crystal & space group & system & functional & result \\
\hline
Ga3AsS3 & Cm & temperature: 300 & Boltzmann equation in PET-MAD, on a structure that the potential relaxed and DFT didn't & average κ_L at 300 K (MLIP, BTE) 12.32 W/mK; MLIP-BTE lattice thermal conductivity κ_L in the best-conducting direction at 300 K 16.28 W/mK; lowest principal lattice thermal conductivity (LTC) at 300 K from a phonon BTE calculation with a machine learning potential (MLP) 7.66 W/mK; ratio of κ_L along the most conductive direction to that along the least conductive at 300 K (Boltzmann transport, ML interatomic potential) 2.13; Tr(κ_L)/3 of the isotope-pure crystal at 300 K from the phonon Boltzmann equation with an ML interatomic potential 12.51 W/mK; mean ratio of phonon linewidth to phonon frequency at 300 K from the Boltzmann equation with MLIP force constants 0.86 % \\
LiZnGa3As4 & P-4m2 & temperature: 300 & Boltzmann equation in PET-MAD, on a structure that the potential relaxed and DFT didn't & average κ_L at 300 K (MLIP, BTE) 12.83 W/mK; MLIP-BTE lattice thermal conductivity κ_L in the best-conducting direction at 300 K 13.72 W/mK; lowest principal lattice thermal conductivity (LTC) at 300 K from a phonon BTE calculation with a machine learning potential (MLP) 11.04 W/mK; ratio of κ_L along the most conductive direction to that along the least conductive at 300 K (Boltzmann transport, ML interatomic potential) 1.24; Tr(κ_L)/3 of the isotope-pure crystal at 300 K from the phonon Boltzmann equation with an ML interatomic potential 13.05 W/mK; mean ratio of phonon linewidth to phonon frequency at 300 K from the Boltzmann equation with MLIP force constants 0.87 % \\
Na2PbNiO4 (sodium lead nickel oxide) & C2/m & temperature: 300 & Boltzmann equation in PET-OMat, on a structure that the potential relaxed and DFT didn't & average κ_L at 300 K (MLIP, BTE) 3.27 W/mK; MLIP-BTE lattice thermal conductivity κ_L in the best-conducting direction at 300 K 3.39 W/mK; lowest principal lattice thermal conductivity (LTC) at 300 K from a phonon BTE calculation with a machine learning potential (MLP) 3.05 W/mK; ratio of κ_L along the most conductive direction to that along the least conductive at 300 K (Boltzmann transport, ML interatomic potential) 1.11; Tr(κ_L)/3 of the isotope-pure crystal at 300 K from the phonon Boltzmann equation with an ML interatomic potential 3.27 W/mK; mean ratio of phonon linewidth to phonon frequency at 300 K from the Boltzmann equation with MLIP force constants 2.78 % \\
HfTiNi2InBi & I-4 & temperature: 300 & Boltzmann equation in PET-MAD, on a structure that the potential relaxed and DFT didn't & average κ_L at 300 K (MLIP, BTE) 7.92 W/mK; MLIP-BTE lattice thermal conductivity κ_L in the best-conducting direction at 300 K 8.63 W/mK; lowest principal lattice thermal conductivity (LTC) at 300 K from a phonon BTE calculation with a machine learning potential (MLP) 6.50 W/mK; ratio of κ_L along the most conductive direction to that along the least conductive at 300 K (Boltzmann transport, ML interatomic potential) 1.33; Tr(κ_L)/3 of the isotope-pure crystal at 300 K from the phonon Boltzmann equation with an ML interatomic potential 7.98 W/mK; mean ratio of phonon linewidth to phonon frequency at 300 K from the Boltzmann equation with MLIP force constants 0.70 % \\
Ba2WO5 & Pnma & temperature: 300 & Boltzmann equation in PET-MAD, on a structure that the potential relaxed and DFT didn't & average κ_L at 300 K (MLIP, BTE) 1.71 W/mK; MLIP-BTE lattice thermal conductivity κ_L in the best-conducting direction at 300 K 2.42 W/mK; lowest principal lattice thermal conductivity (LTC) at 300 K from a phonon BTE calculation with a machine learning potential (MLP) 1.31 W/mK; ratio of κ_L along the most conductive direction to that along the least conductive at 300 K (Boltzmann transport, ML interatomic potential) 1.84; Tr(κ_L)/3 of the isotope-pure crystal at 300 K from the phonon Boltzmann equation with an ML interatomic potential 1.71 W/mK; mean ratio of phonon linewidth to phonon frequency at 300 K from the Boltzmann equation with MLIP force constants 3.57 % \\
MgMnB2O6 & R-3 & temperature: 300 & Boltzmann equation in PET-OMat, on a structure that the potential relaxed and DFT didn't & average κ_L at 300 K (MLIP, BTE) 18.04 W/mK; MLIP-BTE lattice thermal conductivity κ_L in the best-conducting direction at 300 K 21.24 W/mK; lowest principal lattice thermal conductivity (LTC) at 300 K from a phonon BTE calculation with a machine learning potential (MLP) 11.64 W/mK; ratio of κ_L along the most conductive direction to that along the least conductive at 300 K (Boltzmann transport, ML interatomic potential) 1.82; Tr(κ_L)/3 of the isotope-pure crystal at 300 K from the phonon Boltzmann equation with an ML interatomic potential 18.43 W/mK; mean ratio of phonon linewidth to phonon frequency at 300 K from the Boltzmann equation with MLIP force constants 0.80 % \\
Cu2AuTaTe4 (copper gold tantalum telluride) & P-42m & temperature: 300 & Boltzmann equation in PET-MAD, on a structure that the potential relaxed and DFT didn't & average κ_L at 300 K (MLIP, BTE) 2.62 W/mK; MLIP-BTE lattice thermal conductivity κ_L in the best-conducting direction at 300 K 2.64 W/mK; lowest principal lattice thermal conductivity (LTC) at 300 K from a phonon BTE calculation with a machine learning potential (MLP) 2.60 W/mK; ratio of κ_L along the most conductive direction to that along the least conductive at 300 K (Boltzmann transport, ML interatomic potential) 1.02; Tr(κ_L)/3 of the isotope-pure crystal at 300 K from the phonon Boltzmann equation with an ML interatomic potential 2.63 W/mK; mean ratio of phonon linewidth to phonon frequency at 300 K from the Boltzmann equation with MLIP force constants 2.31 % \\
SrCu2O4 (strontium copper oxide) & Fmmm & temperature: 300 & Boltzmann equation in PET-MAD, on a structure that the potential relaxed and DFT didn't & average κ_L at 300 K (MLIP, BTE) 13.95 W/mK; MLIP-BTE lattice thermal conductivity κ_L in the best-conducting direction at 300 K 32.34 W/mK; lowest principal lattice thermal conductivity (LTC) at 300 K from a phonon BTE calculation with a machine learning potential (MLP) 4.62 W/mK; ratio of κ_L along the most conductive direction to that along the least conductive at 300 K (Boltzmann transport, ML interatomic potential) 7.00; Tr(κ_L)/3 of the isotope-pure crystal at 300 K from the phonon Boltzmann equation with an ML interatomic potential 14.14 W/mK; mean ratio of phonon linewidth to phonon frequency at 300 K from the Boltzmann equation with MLIP force constants 1.80 % \\
Pt2ZrO6 (platinum zirconium oxide) & P-31m & temperature: 300, grain: 50 & Boltzmann equation in PET-MAD, on a structure that the potential relaxed and DFT didn't & average κ_L at 300 K (MLIP, BTE) 24.99 W/mK; MLIP-BTE lattice thermal conductivity κ_L in the best-conducting direction at 300 K 28.78 W/mK; lowest principal lattice thermal conductivity (LTC) at 300 K from a phonon BTE calculation with a machine learning potential (MLP) 17.40 W/mK; ratio of κ_L along the most conductive direction to that along the least conductive at 300 K (Boltzmann transport, ML interatomic potential) 1.65; Tr(κ_L)/3 of the isotope-pure crystal at 300 K from the phonon Boltzmann equation with an ML interatomic potential 25.42 W/mK; mean ratio of phonon linewidth to phonon frequency at 300 K from the Boltzmann equation with MLIP force constants 0.60 % \\
MgSb2O6 & P42/mnm & temperature: 300 & Boltzmann equation in PET-MAD, on a structure that the potential relaxed and DFT didn't & average κ_L at 300 K (MLIP, BTE) 27.31 W/mK; MLIP-BTE lattice thermal conductivity κ_L in the best-conducting direction at 300 K 29.80 W/mK; lowest principal lattice thermal conductivity (LTC) at 300 K from a phonon BTE calculation with a machine learning potential (MLP) 26.07 W/mK; ratio of κ_L along the most conductive direction to that along the least conductive at 300 K (Boltzmann transport, ML interatomic potential) 1.14; Tr(κ_L)/3 of the isotope-pure crystal at 300 K from the phonon Boltzmann equation with an ML interatomic potential 27.72 W/mK; mean ratio of phonon linewidth to phonon frequency at 300 K from the Boltzmann equation with MLIP force constants 0.75 % \\
Mg3ZnO4 (magnesium zinc oxide) & P-3m1 & temperature: 300 & Boltzmann equation in PET-MAD, on a structure that the potential relaxed and DFT didn't & average κ_L at 300 K (MLIP, BTE) 11.01 W/mK; Tr(κ_L)/3 of the isotope-pure crystal at 300 K from the phonon Boltzmann equation with an ML interatomic potential 11.68 W/mK; mean ratio of phonon linewidth to phonon frequency at 300 K from the Boltzmann equation with MLIP force constants 1.84 %; four-phonon scattering fraction for heat-carrying phonons at 300 K (BTE, MLIP) 8.9 %; κ-weighted median phonon MFP (MLIP, BTE, 300 K) 8.9 nm \\
Na6ZnO4 & P63mc & temperature: 300 & Boltzmann equation in PET-MAD, on a structure that the potential relaxed and DFT didn't & average κ_L at 300 K (MLIP, BTE) 2.57 W/mK; MLIP-BTE lattice thermal conductivity κ_L in the best-conducting direction at 300 K 2.82 W/mK; lowest principal lattice thermal conductivity (LTC) at 300 K from a phonon BTE calculation with a machine learning potential (MLP) 2.44 W/mK; ratio of κ_L along the most conductive direction to that along the least conductive at 300 K (Boltzmann transport, ML interatomic potential) 1.15; Tr(κ_L)/3 of the isotope-pure crystal at 300 K from the phonon Boltzmann equation with an ML interatomic potential 2.58 W/mK; mean ratio of phonon linewidth to phonon frequency at 300 K from the Boltzmann equation with MLIP force constants 4.90 % \\